[ωB97M-V//ωB97X-D3(BJ)] the gas-phase dissociative electron attachment e⁻ + CHF2Br → CF2Br⁻ + H (remark: not checked against measurements): thermochemical threshold energy at 0 K = 1.94 eV
[PBE0-D3(BJ)//ωB97X-D3(BJ)] gas-phase dissociative ionization e⁻ + GaCl2(dmae) → GaCl(dmae) + Cl⁺ + 2 e⁻, dmae: 2-dimethylaminoethoxo (remark: not checked against measurements): thermochemical threshold energy at 0 K = 17.46 eV
[ωB97M-V//ωB97X-D3(BJ)] gas-phase DEA channel ZrF₂(OH)₂ + e⁻ → ZrF₂(OH) + OH⁻ (remark: not checked against measurements): thermochemical threshold energy at 0 K = 3.78 eV
[r2SCAN-D4//ωB97X-D3(BJ)] gas-phase dissociative electron attachment e⁻ + W(SiMe3)F5 → WF5⁻ + SiMe3 (remark: not checked against measurements): thermochemical threshold energy at 0 K = -0.10 eV
[CCSD(T)//ωB97X-D3(BJ)] gas-phase DEA channel TaO(OH)₂ + e⁻ → TaO(OH) + OH⁻ (remark: not checked against measurements): thermochemical threshold energy at 0 K = 3.69 eV
[PBE0-D3(BJ)//ωB97X-D3(BJ)] MoH₂ + H⁺ + 2e⁻ channel in the electron ionization of gas-phase MoH₃ (remark: not checked against measurements): thermochemical threshold energy at 0 K = 15.97 eV
[PBE0-D3(BJ)//ωB97X-D3(BJ)] formation of the PO⁺/OH⁻ ion pair in electron collisions with free PO(OH) molecules (remark: not checked against measurements): thermochemical threshold energy at 0 K = 11.68 eV
[B2GP-PLYP-D3(BJ)//ωB97X-D3(BJ)] gas-phase ion-pair formation e⁻ + GaMe(NH2) → GaMe⁺ + NH2⁻ + e⁻ (remark: not checked against measurements): thermochemical threshold energy at 0 K = 9.25 eV
[r2SCAN-D4//ωB97X-D3(BJ)] the gas-phase dissociative ionization e⁻ + InMe(OH) → In(OH) + CH3⁺ + 2 e⁻ (remark: not checked against measurements): thermochemical threshold energy at 0 K = 10.79 eV
[ωB97M-V//ωB97X-D3(BJ)] the gas-phase dissociative ionization e⁻ + InH(OH)2 → InH(OH) + OH⁺ + 2 e⁻ (remark: not checked against measurements): thermochemical threshold energy at 0 K = 16.73 eV
[r2SCAN-D4//ωB97X-D3(BJ)] the gas-phase dissociative ionization e⁻ + GeF4(PH3) → GeF3(PH3) + F⁺ + 2 e⁻ (remark: not checked against measurements): thermochemical threshold energy at 0 K = 22.50 eV
[B2GP-PLYP-D3(BJ)//ωB97X-D3(BJ)] gas-phase electron–RuF(CO)₂ collision process yielding the Ru(CO)₂⁺ fragment ion, a neutral F atom and 2 free electrons (remark: not checked against measurements): thermochemical threshold energy at 0 K = 12.39 eV